With r2SCAN on HSE06 geometries, we obtain for a complex of a substitutional Cl impurity at the C site and a substitutional vanadium impurity at the Si site in 4H-silicon carbide [P6_3mc] (4H polytype, charge +2, spin 1, on the quasi-cubic site of C and the quasi-cubic site of Si, about C3v symmetry, nucleus: C with 4 Si at 1.87 to 1.89 Å, 4.02 Å from the atom with the most spin, mean of 6 alike) (remark: in a test radical the isotropic part was over 25% off the all-electron value) an isotropic HFCC for ¹³C of 4.00 MHz and an anisotropic ¹³C HFC A_aniso (A∥ = A_iso + 2A_aniso) of 0.55 MHz.
Calculations on a Ge_C-V_C pair in cubic diamond (carbon) (charge -1, spin 1/2, about C2h symmetry, nucleus: C with 4 C at 1.53 to 1.55 Å, 2.44 Å from the atom with the most spin, mean of 4 alike) with HSE06 yield an isotropic HFCC for ¹³C of 7.07 MHz, an anisotropic ¹³C HFC A_aniso (A∥ = A_iso + 2A_aniso) of 1.82 MHz, a Voronoi atomic spin population ρ of 0.012 electrons, a PAW-sphere s spin population of the atom of 0.001 electrons and a p-orbital spin population in the atom's PAW sphere of 0.008 electrons.